Calculated properties

rev-vdW-DF2 gives the reaction AlH2(Me-amd)* → AlH2* + Me-amd* on Al/Cu-terminated η2-CuAl(001) (axes b < c < a) (Me-amd: N,N'-dimethylacetamidinate) a r(Al···N) of the scissile bond in the transition structure of 3.58 angstrom, a magnitude of the imaginary frequency at the transition state in the rigid-slab approximation of 24 cm-1, a net Bader charge on the adsorbate in the activated complex of -0.85 e and a ZPE correction to the forward barrier of -0.01 eV.